Crystal, Method, Calculated smallest direct gap [eV], observed
hexagonal GaN, PBE, 1.957, band gap 3.39 eV (300 K)